DD-r2SCAN predicts that B on C's site next to S on C's site in 4H-SiC (space group P63mc) (in its lowest form at each charge) (remark: its two charges lie on unlike sites or axes; not checked against measurements) has a charge-state transition level (0/+) referenced to the VBM of 2.97 eV, a rate of change with pressure of ET − EV for the (+1/0) level of 5 meV/GPa and a shift per unit pressure of the (+1/0) trap depth measured from the conduction band edge, EC − ET of -2 meV/GPa.

r2SCAN predicts that an extra Rh atom in silicon-rich hydrogenated amorphous silicon nitride (SiN:H) with 13% H (mean over cells' lowest sites) (remark: not checked against measurements; the glass is a bond-switching model; a charge between them is left out, as it didn't stay on the guest; inside a band) has a charge-state transition level (+/3+) referenced to the VBM of -0.43 eV.

DD-r2SCAN predicts that W on In's site next to Zn on Ga's site in InGaZnO4 (space group P2/m) (with its cations ordered, on the In site with 6 O neighbours at a mean 2.19 Å, net spin 1 μB at charge +1 and 2 μB at charge 0, in a metastable form at charge +1) has a charge-state transition level (0/+) referenced to the VBM of 3.34 eV and a charge-state transition level (0/+) under the CBM of 0.74 eV.

DD-r2SCAN gives Mg_Al-Li_Al in w-aluminum nitride (charge-state-specific ground-state geometry) (remark: the pair may not be bound; not checked against measurements) a charge-state transition level (2-/-) referenced to the VBM of 2.14 eV, a rate of change with pressure of ET − EV for the (-1/-2) level of -2 meV/GPa and a shift per unit pressure of the (-1/-2) trap depth measured from the conduction band edge, EC − ET of 46 meV/GPa.

G0W0 from r2SCAN + r2SCAN relaxation energies gives Br on F's site in rutile MgF2 (space group P42/mnm) (remark: the host's gap may be too narrow; not converged with the cell's size; not checked against measurements) a charge-state transition level (0/+) referenced to the VBM of 3.98 eV.

DD-RSH-CAM predicts that Er on Zr's site in monoclinic ZrO2 (space group P21/c) (remark: this method missed its lab check; 4f levels left out) has a charge-state transition level (+/2+) referenced to the VBM of 1.18 eV, a charge-state transition level (+/2+) under the CBM of 5.15 eV, a charge-state transition level (-/+) referenced to the VBM of 1.59 eV and a charge-state transition level (-/+) under the CBM of 4.74 eV.

HSE06 predicts that the Pd_i defect in monoclinic B4C (boron carbide) (space group Cm) (remark: a lower state may be missing; less sure for a partly filled d or f shell; a charge may not be stable; the host's gap may be too narrow; this method missed its lab check) has a charge-state transition level (+/2+) referenced to the VBM of 0.16 eV and a charge-state transition level (+/2+) under the CBM of 3.65 eV.

DD-RSH-CAM gives the Nb_Sb defect in tellurantimony (antimony telluride) (remark: an unsure finite-size correction; spin-orbit coupling matters here, and is left out; less sure for a partly filled d or f shell; a charge may not be stable; this method missed its lab check) a charge-state transition level (0/+) referenced to the VBM of 0.00 eV and a charge-state transition level (0/+) under the CBM of 0.28 eV.

HSE06 predicts that Zr_Si-C_Si in alpha-quartz silica (charge-state-specific ground-state geometry) (remark: not checked against measurements) has a charge-state transition level (0/+) referenced to the VBM of 1.34 eV, a rate of change with pressure of ET − EV for the (+1/0) level of -153 meV/GPa and a shift per unit pressure of the (+1/0) trap depth measured from the conduction band edge, EC − ET of 258 meV/GPa.

r2SCAN gives V_N-As_N in wurtzite gallium nitride (space group P6_3mc) (overall spin moment 0 μB when the defect charge is +3, 1 μB when it is +2, metastable arrangement when it is +2) (remark: one charge is never the lowest (negative U); one charge would lose its carrier to a band; this method missed its lab check) a charge-state transition level (2+/3+) referenced to the VBM of -0.05 eV and a charge-state transition level (2+/3+) under the CBM of 2.42 eV.

r2SCAN with HSE06 band edges predicts that the Cr_i defect in ordered Hf0.5Zr0.5O2 (space group P-1) (alloy with an ordered atomic arrangement) (remark: a lower state may be missing; less sure for a partly filled d or f shell; the host's gap may be too narrow) has a charge-state transition level (+/2+) referenced to the VBM of 3.47 eV and a charge-state transition level (+/2+) under the CBM of 1.90 eV.

DD-r2SCAN gives Mg_Ga-Cd_Ga in zinc-blende gallium phosphide (charge-state-specific ground-state geometry) (remark: not checked against measurements) a charge-state transition level (-/0) referenced to the VBM of 0.10 eV, a rate of change with pressure of ET − EV for the (0/-1) level of 2 meV/GPa and a shift per unit pressure of the (0/-1) trap depth measured from the conduction band edge, EC − ET of -20 meV/GPa.

r2SCAN with HSE06 band edges predicts that the Pd_i defect in cubic ordered Ga0.25Al0.75P (space group P-43m) (alloy with an ordered atomic arrangement) (remark: a lower state may be missing; less sure for a partly filled d or f shell; a charge may not be stable) has a charge-state transition level (+/2+) referenced to the VBM of 0.09 eV, a charge-state transition level (+/2+) under the CBM of 2.22 eV, a charge-state transition level (0/+) referenced to the VBM of 0.11 eV and a charge-state transition level (0/+) under the CBM of 2.19 eV.

r2SCAN+rVV10 with HSE06 band edges gives interstitial Ar in alpha-MoO3 (space group Pnma) (remark: a lower state may be missing; the carriers may be the host's own; the host's gap is unsure; the carriers probably lie mostly on the host's atoms) a charge-state transition level (0/2+) referenced to the VBM of 1.49 eV and a charge-state transition level (0/2+) under the CBM of 1.76 eV.

rev-vdW-DF2 gives Si_ad on free-standing ML MoSi2N4 (remark: such values missed their lab check) a charge-state transition level (0/+) referenced to the VBM of 0.43 eV, a charge-state transition level (0/+) under the CBM of 1.33 eV, a charge-state transition energy E(+1/0) on the absolute vacuum scale of -5.15 eV, a charge-state transition level (-/0) referenced to the VBM of 1.83 eV, a charge-state transition level (-/0) under the CBM of -0.07 eV and a charge-state transition energy E(0/-1) on the absolute vacuum scale of -3.75 eV.

r2SCAN with HSE06 band edges predicts that the Se_O defect in wurtzite beryllium oxide (remark: an unsure finite-size correction; the carriers may be the host's own; a charge may not be stable; the host's gap may be too narrow) has a charge-state transition level (4+/6+) referenced to the VBM of 0.33 eV and a charge-state transition level (4+/6+) under the CBM of 9.23 eV.

HSE06 predicts that Al on Y's site next to Zr on Y's site in cubic Y2O3 (space group Ia-3) (in its lowest form at each charge) (remark: its two charges lie on unlike sites or axes; not checked against measurements) has a charge-state transition level (+/2+) referenced to the VBM of 0.69 eV, a rate of change with pressure of ET − EV for the (+2/+1) level of 15 meV/GPa and a shift per unit pressure of the (+2/+1) trap depth measured from the conduction band edge, EC − ET of 14 meV/GPa.

r2SCAN+rVV10 gives Pd_ad on free-standing ML GaS (remark: such values missed their lab check) a charge-state transition level (0/+) referenced to the VBM of 0.26 eV, a charge-state transition level (0/+) under the CBM of 2.54 eV and a charge-state transition energy E(+1/0) on the absolute vacuum scale of -6.23 eV.

DD-r2SCAN gives Se_Si-Au_Si in diamond cubic silicon (M_tot = 2 μ_B at q = +1, M_tot = 1 μ_B at q = 0) (remark: the spin is unsure) a charge-state transition level (0/+) referenced to the VBM of 0.51 eV and a charge-state transition level (0/+) under the CBM of 0.64 eV.

HISS predicts that Zr on Hf's site in HfO2 (space group Pca21) (net spin 0 μB at charge 0 and 1 μB at charge -1) (remark: the host itself traps this carrier about as well; this method missed its lab check) has a charge-state transition level (-/0) referenced to the VBM of 6.37 eV and a charge-state transition level (-/0) under the CBM of 0.60 eV.

HSE06 gives Ga on Al's site next to interstitial H in α-Al2O3 (space group R-3c) (in its lowest form at each charge) (remark: not checked against measurements) a charge-state transition level (-/+) referenced to the VBM of 5.34 eV, a rate of change with pressure of ET − EV for the (+1/-1) level of 6 meV/GPa and a shift per unit pressure of the (+1/-1) trap depth measured from the conduction band edge, EC − ET of 45 meV/GPa.

r2SCAN+rVV10 on r2SCAN geometries predicts that interstitial Co in amorphous La2O3 (averaged over the lowest-energy site in each cell) (remark: not checked against measurements; a learned potential made the glass) has a charge-state transition level (+/2+) referenced to the VBM of 1.48 eV.

HSE06 gives the As_O defect in cubic indium oxide (M_tot = 1 μ_B at q = +2, M_tot = 0 μ_B at q = +1) (remark: it has rearranged away from the named sites; one charge is never the lowest (negative U)) a charge-state transition level (+/2+) referenced to the VBM of 1.51 eV and a charge-state transition level (+/2+) under the CBM of 1.09 eV.

r2SCAN predicts that interstitial Zn in amorphous ZrSiO4 (averaged over the lowest-energy site in each cell) (remark: not checked against measurements; a learned potential made the glass) has a charge-state transition level (0/2+) referenced to the VBM of 3.27 eV.